Calculated properties

crystal, symmetry, system, functional, remark, result
Cs8TaNbAs2S6, P1, (1-10) surface, "HSE06, as a correction to r2SCAN+rVV10", -, IP_HSE06 3.06 eV; hybrid-functional (HSE06) electron affinity at the most stable facet 0.47 eV
Na2(NH3)2Te, C2/m, (001) surface, "HSE06, as a correction to r2SCAN+rVV10", -, IP_HSE06 3.60 eV; depth of the HSE06 conduction band minimum below the vacuum level 0.81 eV
KTb₂I₇, #12, "(111̄) slab, against: Si", "HSE06, as a correction to r2SCAN+rVV10", about 0.8 eV less on a face of like energy; 4f levels left out, IP_HSE06 6.12 eV; depth of the HSE06 conduction band minimum below the vacuum level 3.23 eV
SrPbS₄, #125, "(001) slab, against: TiO2", "HSE06, with the vacuum from r2SCAN+rVV10", -, IP_HSE06 3.88 eV; depth of the HSE06 conduction band minimum below the vacuum level 2.01 eV
Ba₂AsF, #61, (111) slab, "HSE06, as a correction to r2SCAN+rVV10", about 0.5 eV more on a face of like energy, IP_HSE06 2.54 eV; hybrid-functional (HSE06) electron affinity at the most stable facet 0.56 eV
InCl (indium(I) chloride), #63, (010) slab, "HSE06, as a correction to r2SCAN+rVV10", -, IP_HSE06 4.29 eV; hybrid-functional (HSE06) electron affinity at the most stable facet 2.90 eV
La2SiF2, P-3m1, "(0001) surface, atoms: as cut", "HSE06, as a correction to r2SCAN+rVV10", -, IP_HSE06 3.02 eV; depth of the HSE06 conduction band minimum below the vacuum level 2.53 eV
V₂W₃O₁₄, #166, (0001) slab, "HSE06, as a correction to r2SCAN+rVV10", -, IP_HSE06 9.74 eV; depth of the HSE06 conduction band minimum below the vacuum level 7.33 eV
Ag₂CdSiSe₃S, #8, (001) slab, "HSE06, as a correction to r2SCAN+rVV10", -, IP_HSE06 5.40 eV; depth of the HSE06 conduction band minimum below the vacuum level 3.80 eV
BaTiN2, Pbca, (010) surface, "HSE06, as a correction to r2SCAN+rVV10", -, IP_HSE06 2.22 eV; hybrid-functional (HSE06) electron affinity at the most stable facet -0.36 eV
DyAg₃Te₃, #148, (101̄1) slab, "HSE06, as a correction to r2SCAN+rVV10", a learned potential puts a cut that couldn't be used 0.06 J/m² lower; 4f levels left out, IP_HSE06 5.22 eV; depth of the HSE06 conduction band minimum below the vacuum level 3.48 eV
MnCrHfO₇, #147, (0001) slab, "HSE06, as a correction to r2SCAN+U+rVV10", -, IP_HSE06 9.95 eV; hybrid-functional (HSE06) electron affinity at the most stable facet 6.15 eV
AgZnInTe₃, #8, (010) slab, "HSE06, as a correction to r2SCAN+rVV10", -, IP_HSE06 5.21 eV; hybrid-functional (HSE06) electron affinity at the most stable facet 4.19 eV
In(SeO₄)(OH), #14, (100) slab, "HSE06, as a correction to r2SCAN+rVV10", -, IP_HSE06 9.32 eV; hybrid-functional (HSE06) electron affinity at the most stable facet 4.77 eV
ordered Hg₀.₅Cd₀.₅O, #12, (111̄) slab, "HSE06, as a correction to r2SCAN+rVV10", -, IP_HSE06 5.97 eV; hybrid-functional (HSE06) electron affinity at the most stable facet 3.92 eV
LaMg₂TaO₆, #86, "(001) slab, against: GaAs", "HSE06, as a correction to r2SCAN", about 1.8 eV more on a face of like energy, IP_HSE06 6.09 eV; depth of the HSE06 conduction band minimum below the vacuum level 0.47 eV